Simulation summary

With dielectric-dependent PBE0, we obtain for the a-Y₀.₈B₀.₂O₁.₀₉N₀.₂₇/GaN interface (remark: a learned potential made the glass) a calculated band-gap energy of the gate insulator of 4.634 eV. With HSE06, we obtain for B_Si at the C54-TiSi₂(010)/Si(001) interface (sheet concentration of 1.35×10¹⁴ atoms/cm²) (remark: another sort of site lies lower; an idealized interface; the same calculation in r2SCAN failed its lab check) an n-type Schottky barrier Φ_Bn of 0.62 eV and a p-type Schottky barrier height of 0.53 eV. With r2SCAN with HSE06 band edges, we obtain for PdGe/AlGaN₂(101̄0) (remark: this method failed its lab check) an electron Schottky barrier of 2.10 eV and a hole Schottky barrier of 2.08 eV. With r2SCAN+rVV10 with HSE06 band edges, we obtain for a RhSi(100) (P2₁3) contact on MgO(100) (Fm3̄m) (remark: this method failed a lab check: a barrier's change between two metals on one substrate) an electron Schottky barrier of 3.00 eV and a hole Schottky barrier of 3.69 eV. Calculations on Ru₂P/4H-SiC(0001) with r2SCAN with HSE06 band edges (remark: this method failed its lab check) yield an electron Schottky barrier of 1.35 eV and a hole Schottky barrier of 1.78 eV. Calculations on the a-TaO₁.₈₂N₀.₄₅/InP interface with r2SCAN with hybrid band edges (remark: a learned potential made the glass; this method failed its lab check) yield a conduction band offset (TaO1.82N0.45 minus InP) of 1.53 eV and a valence band offset (barrier for holes from InP into TaO1.82N0.45) of 1.316 eV. Calculations on SrHfO₃(001) (orthorhombic perovskite structure) covered by Ti(0001) with r2SCAN+rVV10 yield an interface spacing of 1.16 Å. Calculations on Al₂O₃(0001) (R3̄c) on a MoTe₂(0001) (P6₃/mmc) substrate with r2SCAN+rVV10 yield an interfacial work of separation of 0.47 J m⁻², a shortest distance across the interface of 2.94 Å and an interface dipole potential of 0.28 eV. Calculations on BaPd(010) (Cmcm) on a NiSi₃P₄(101) (I4̄2m) substrate with r2SCAN+rVV10 (remark: this method failed a lab check: work of separation) yield an interfacial work of separation of 1.74 J m⁻². Calculations on a Hf₂S(101̄0) (P6₃/mmc) contact on PtS(100) (P4₂/mmc) with r2SCAN+rVV10 with HSE06 band edges (remark: this method failed a lab check: a barrier's change between two metals on one substrate) yield an electron Schottky barrier of 1.16 eV and a hole Schottky barrier of 0.41 eV. Calculations on Te₂SO₇(010) (Pmn2₁) on a BAs(110) (F4̄3m) substrate with r2SCAN+rVV10 yield an interfacial work of separation of 0.31 J m⁻², a shortest distance across the interface of 1.44 Å and an interface dipole potential of 1.71 eV. Calculations on the CuAlTe₂(110) (I4̄2d)/GaSb(110) (F4̄3m) heterointerface with r2SCAN+rVV10 with dielectric-dependent hybrid r2SCAN band edges (remark: this method missed its lab check) yield a CBO (CuAlTe₂ − GaSb) of 1.01 eV. With dielectric-dependent PBE0, we obtain for the a-Lu₂O₃/4H-SiC interface (remark: a learned potential made the glass) a calculated band-gap energy of the gate insulator of 5.494 eV. Calculations on the MgSeTe (Te content 37.5%)/MgS₀.₂₅Se₀.₃₁₂₅Te₀.₄₃₇₅ heterojunction, (001) orientation, at the in-plane lattice constant of GaSb with HSE06+SOC yield a CBO (MgS₀.₂₅Se₀.₃₁₂₅Te₀.₄₃₇₅ − MgSe₀.₆₂₅Te₀.₃₇₅) of 0.062 eV, a VBO (MgSe₀.₆₂₅Te₀.₃₇₅ − MgS₀.₂₅Se₀.₃₁₂₅Te₀.₄₃₇₅) of -0.004 eV, a calculated band gap of MgSe₀.₆₂₅Te₀.₃₇₅ of 2.824 eV and a calculated band gap of MgS₀.₂₅Se₀.₃₁₂₅Te₀.₄₃₇₅ of 2.883 eV. Calculations on Se_Ge or Se_Si at the Ge/Si(111) interface (sheet concentration of 1.95×10¹⁴ atoms/cm²) with HSE06 yield an interface segregation energy E_seg with respect to bulk Si of 0.02 eV, an interface segregation energy E_seg with respect to bulk Ge of -0.16 eV and a solute energy difference (germanium interior minus silicon interior) of 0.18 eV. With r2SCAN, we obtain for Mo on diamond(110) an interfacial energy of 3.72 J m⁻². Calculations on a VP(101̄0) (P6₃/mmc) contact on CaTa₄O₁₁(101̄2) (P6₃22) with r2SCAN+rVV10 with HSE06 band edges (remark: this method failed a lab check: a barrier's change between two metals on one substrate) yield an electron Schottky barrier of 1.68 eV and a hole Schottky barrier of 3.27 eV. Calculations on TeO₂(101) (paratellurite structure) covered by RuAl(110) with r2SCAN+rVV10 yield an interface spacing of 1.63 Å. Calculations on Pb(001) on Pb-ended PbTiO3(100) (tetragonal perovskite structure) with r2SCAN+rVV10 with HSE06 band edges yield an electron Schottky barrier of 1.63 eV. Calculations on Zr5Si3 on Si(001), with segregated Ca with r2SCAN yield an interfacial energy of 0.70 J m⁻². Calculations on the KTaO₃/K₀.₅Na₀.₅NbO₃ heterojunction, (001) orientation, at the in-plane lattice constant of SrSnO₃ with a dielectric-dependent hybrid+SOC yield a VBO (KTaO₃ − K₀.₅Na₀.₅NbO₃) of -0.228 eV, a calculated band gap of KTaO₃ of 3.658 eV and a calculated band gap of K₀.₅Na₀.₅NbO₃ of 2.858 eV. With r2SCAN with HSE06 band edges, we obtain for a-HfSiO₄ covered by Hf₃La (remark: a learned potential made the glass; doubtful) a hole Schottky barrier of 5.036 eV. With r2SCAN+rVV10, we obtain for HfN(100) (Fm3̄m) on a TiB(210) (Pnma) substrate an interfacial work of separation of 3.92 J m⁻², a shortest distance across the interface of 2.30 Å and a Φ(HfN) − Φ(TiB) of -1.92 eV. Calculations on Li-terminated LiAlO₂(101) (γ-LiAlO2 structure) covered by Os(0001) with r2SCAN+rVV10 (remark: this method failed a lab check: a work of adhesion's change between two substrates) yield an interfacial work of separation of 0.85 J m⁻², a metal–substrate work of adhesion W_a (not exceeding 2σ_metal) of 0.85 J m⁻² and an equilibrium wetting angle θ_eq of 140 °.